orthorhombic calcium titanium manganese oxide Ca5TiMn4O15 in Pmm2 | r2SCAN meta-GGA | magnetic moment per atom 0.48 μB/atom
hexagonal intermetallic ScMn6Sn6 in P6/mmm, AFM, alternating (0001) planes | r2SCAN meta-GGA | magnetic moment per atom 0.00 μB/atom